DFT results

compound & symmetry & theory & unscreened plasma frequency [eV] & Fermi velocity v$_{F}$ (rms) [×10⁵ m/s] & product of resistivity and mean free path [×10⁻¹⁶ Ω m²] & plasma frequency along the direction where it is lowest [eV] & ω$_{p}$,max [eV] & resistivity × MFP along the best axis [×10⁻¹⁶ Ω m²] \\
\hline
Y4Rh2Pd & R-3m & r²SCAN & 4.06 & 5.64 & 17.2 & 3.96 & 4.11 & 17.0 \\